DFT results

| Formula | Space group | Case | Method | Remark | Result |
|---|---|---|---|---|---|
| H_Si in CoSi<sub>2</sub>(111) (Si termination, depth 4.5 Å) | - | H sits at the side of the vacancy, whose formation is included | r2SCAN+rVV10 on rescaled rev-vdW-DF2 geometries | the same calculation in rev-vdW-DF2 missed its lab check on pure metals; the thin clean slab is slightly more stable with its upper planes slid | substitution energy (H taken from gaseous ½ H2, Si returned to solid Si) 2.28 eV; segregation energy (from the like site 6.1 Å deep, negative if this site is favored) -0.05 eV |
| wurtzite AlN co-doped with Mg (8.33% of cation sites) and Hf (8.33% of cation sites) | - | (0001) film, -2% biaxial strain, one Al<sub>40</sub>Mg<sub>4</sub>Hf<sub>4</sub>N<sub>48</sub> SQS | PBEsol | the same calculation in r2SCAN+rVV10 missed its lab check | optical permittivity perpendicular to c 4.86; optical permittivity along c 5.18 |
| bare Cu(111) | - | surface Cu atom (bonded to 9 Cu, and to O of the adsorbate; 0.1 Å above the adsorbate-free surface's top heavy atom; one of 2 alike) beside intact adsorbed Hf(OMe)4, coverage 1.14 per nm² | r2SCAN on r2SCAN+rVV10 geometries | - | Bader charge of Cu (ground state) 0.20 e; Bader charge of Cu (with the core hole, counting its charge) 0.70 e |
| the gas-phase dissociative electron attachment e⁻ + PGMEA → CH3OCH2CH(O)CH3 + CH3CO⁻ | - | parent molecule: 1-methoxy-2-propyl acetate | r2SCAN-D4//ωB97X-D3(BJ) | not checked against measurements | thermochemical threshold energy at 0 K 3.77 eV |
| O<sub>2</sub>* dissociation to 2 O* on Ir(111) pre-covered with 5.8 O atoms/nm² | - | surface cell area 1.03 nm² | RPBE//rev-vdW-DF2 | - | activation barrier from the adsorbed reactant 0.28 eV; reverse activation barrier from the separately adsorbed products 1.81 eV; energy of the transition state less that on the clean surface, both relative to the gas 0.46 eV |
| β-Si<sub>3</sub>N<sub>4</sub> | - | Ti dopant on a Si site next to a Si antisite on the N site, charge +3, Cs symmetry, atom: the defect's Si, with 4 N and 1 Si as neighbours | r2SCAN | - | on-site force constant (stiffest axis, with all other atoms held) 51.2 eV/Å²; on-site force constant (middle axis, with all other atoms held) 34.5 eV/Å²; on-site force constant (softest axis, with all other atoms held) 21.0 eV/Å² |
| rutile-type TiO<sub>2</sub> with 1 Bi on the Ti sublattice and 1 F on the O sublattice per 8-formula-unit cell | - | lowest in energy of the arrangements tried, relaxed to σ<sub>ij</sub> = 0, Cm space group, indexed on the ideal rutile cell with a ≤ b | PBEsol | not checked against measurements; undoped rutile TiO2 comes out much too soft; includes local shifts around the defects | mean polar displacement of Ti along a 0.033 Å; mean polar displacement of Ti along b 0.033 Å; mean polar displacement of Ti along c 0.006 Å; ionic polarization from formal charges 4.2 μC/cm² |
| the gas-phase reaction ZrCp(OiPr)3 → ZrCp(OiPr)2 + OiPr | - | - | ωB97M-V//PBE0-D3(BJ) | not checked against measurements | bond dissociation enthalpy at 298 K 451.0 kJ/mol; Gibbs energy of reaction at 298 K and 1 bar 393 kJ/mol; Gibbs energy of reaction at 500 K and 1 bar 351 kJ/mol; Gibbs energy of reaction at 700 K and 1 bar 310 kJ/mol |
| O migration along the Σ9 (114)[1-10] symmetrical tilt grain boundary in fcc Rh | - | - | r2SCAN | this method missed its lab check | migration barrier of the interstitial O (along [1-10]) 1.03 eV; migration barrier of the interstitial O (along [22-1]) 1.88 eV |
| reaction TaH* → Ta* + H* on N-terminated ε-TaN(10-11) | - | - | r2SCAN+rVV10//rev-vdW-DF2 | the same calculation in rev-vdW-DF2 missed its lab check | activation barrier from the adsorbed reactant 0.73 eV |
| gas-phase reaction Sn(NH<sub>2</sub>)<sub>2</sub>⁻ → Sn(NH<sub>2</sub>)⁻ + NH<sub>2</sub> | - | - | ωB97M-V//ωB97X-D3(BJ) | not checked against measurements | dissociation energy at 0 K 2.77 eV |
| 4H-SiC | - | interstitial H atom next to an As dopant on a Si site, 4H polytype, charge 0, on the Si site with 4 C at 1.88 to 1.89 Å, atom: C with 4 Si at 1.86 to 1.89 Å, 2.2 Å from the defect | r2SCAN | - | Bader charge of C (ground state) -2.72 e; change in the Bader charge of C (from the perfect crystal) 0.01 e |
| (10-11) Ti<sub>5</sub>Si<sub>3</sub> surface | P6<sub>3</sub>/mcm | outer planes as cut: Ti/Si/Ti2/Si at depths of 0.0/0.1/0.7/1.2 Å | r2SCAN+rVV10//rev-vdW-DF2 | not checked against measurements | surface energy (at mid-range chemical potentials) 2.57 J/m² |
| InGaZnO<sub>4</sub> (amorphous, low density, 5.53 g/cm³) | - | O atom (bonded to 1 In, 1 Ga and 1 Zn; 3.81 Å from the defect) at interstitial H (charge +1; as a hydroxyl; nearest metals Ga at 2.4 Å, In at 2.7 Å, Ga at 2.8 Å, Zn at 2.9 Å and Ga at 2.9 Å) | r2SCAN | such values missed their lab check; a learned potential made the glass | quadrupole coupling C_Q of ¹⁷O -4.54 MHz; field-gradient asymmetry η 0.69 |
| pair of neutral Nb and Pt atoms in vacuum | - | most stable electronic state found, E = 0 for the dissociated atoms | scalar-relativistic ωB97M-V | not checked against measurements | interaction energy (0.8 Å apart) 671.1 eV; interaction energy (0.9 Å apart) 399.4 eV; interaction energy (1 Å apart) 240.9 eV |
| GaAs | - | Sb dopant on a Ga site, +2 charge state, 1 × 10²⁰ defects per cm³, excluding phonon scattering by free carriers | HSE06 (partly with r2SCAN force constants) + T-matrix and Boltzmann transport | the same calculation in r2SCAN missed its lab check on dopants that give free carriers; the defect's scattering is probably a little low; the change in the bonds probably reaches beyond the atoms calculated; from a small supercell, whose images affect the defect strongly | lattice thermal conductivity at 300 K (with only the defect's force-constant change) 39.6 W/(m K) |
| pair of neutral Si and Cr atoms in vacuum | - | most stable electronic state found, E = 0 for the dissociated atoms | scalar-relativistic PBE0 | not checked against measurements | interaction energy (1.6 Å apart) 3.342 eV; interaction energy (1.8 Å apart) 0.405 eV; interaction energy (2 Å apart) -0.846 eV |
| a-InZnO (In:Zn = 1:2) | - | O atom (bonded to 1 In and 3 Zn; 3.08 Å from the defect) at interstitial H (charge -1; as a hydroxyl; nearest metals Zn at 2.5 Å, Zn at 2.5 Å, Zn at 2.7 Å, In at 2.9 Å and Zn at 3.1 Å) | r2SCAN | not checked against measurements; a learned potential made the glass; it may ionize in a larger cell; metals trap two of the electrons, and in HSE06 such forms are almost never as stable as charge +1; includes a lasting rearrangement of the glass; without the cell's charged background, about 0.2 eV higher per unit of positive charge; with the core hole its sign may differ | initial-state O 1s binding-energy shift (relative to its element's mean in the defect-free film) -0.12 eV; initial-state O 1s binding-energy shift (relative to the same atom without the defect) -0.13 eV |
| Be-doped m-Hf<sub>0.5</sub>Zr<sub>0.5</sub>O<sub>2</sub> (P21/c), 3.12 cat% Be, with 1.56% compensating O vacancies | - | in-plane lattice fixed to the polar phase's (001) plane at -2% biaxial strain, most stable orientation of this phase, one Zr<sub>16</sub>Hf<sub>15</sub>BeO<sub>63</sub> special quasirandom structure | HSE06 on r2SCAN+rVV10 geometries | not checked against measurements | computed band gap (counting any defect levels) 5.29 eV |
| sinoite (Si<sub>2</sub>N<sub>2</sub>O) | - | N vacancy next to a C dopant on a N site, charge -1, spin 1/2, about C1 symmetry, nucleus: N with 3 Si at 1.70 to 1.75 Å, 1.75 Å from the atom with the most spin | HSE06 | - | net p spin on the atom (in its PAW sphere) 0.026 electrons |
| one Ir adatom on free-standing monolayer h-BN carrying a single Stone-Wales defect | - | adatom binding site reached from the lower side | r2SCAN+rVV10 | the atom heals the defect | Bader charge of Ir -0.88 e; Hirshfeld moment of Ir 0.60 μB; net spin moment 1 μB; shortest Ir-B distance 1.90 Å |
| Ti<sub>2</sub>N | P4<sub>2</sub>/mnm | Sn dopant on a Ti site, element-rich limits at μ<sub>i</sub> = μ<sub>i</sub>(pure element) or where a vacancy formation energy reaches zero, other compounds neglected | optB86b-vdW on r2SCAN geometries | not checked against measurements | solution energy (Ti-rich, Sn from bulk Sn) 3.93 eV; solution energy (N-rich, Sn from bulk Sn) 1.76 eV |
| low-cristobalite SiO<sub>2</sub>(101) covered with NH<sub>2</sub> at an areal density of 4.9 nm⁻² | - | C atom (in C3H9Si; bonded to 3 H and Si; one of 3 alike) of the adsorbed product of the step N-H* + SiMe3(NMe2) → N-SiMe3* + HNMe2, 0.61 nm⁻² coverage | r2SCAN ΔSCF on r2SCAN+rVV10 geometries | its lab check passed, but had no case like this; one of several forms of this termination; the surface is metastable, as it has a lower form; the product may have lower forms | core-level C 1s binding energy (from the vacuum level of the adsorbate-free surface, calibrated to one measured line) 288.59 eV |
| ordered Sc<sub>0.125</sub>Al<sub>0.875</sub>N | Cm | C dopant on a Sc site, ordered alloy, under the most favorable growth conditions for the defect, Δμ_C = 0 eV and Δμ_Sc = -3.33 eV relative to the elemental phases | r2SCAN with HSE06 band edges | the host itself is unstable; the chemical potentials are unsure; not checked against measurements | formation energy with Fermi level at valence band top (charge +1) 0.22 eV; formation energy with Fermi level at valence band top (charge 0) 4.39 eV; formation energy with Fermi level at valence band top (charge -1) 8.62 eV; formation energy with Fermi level in mid gap 2.89 eV |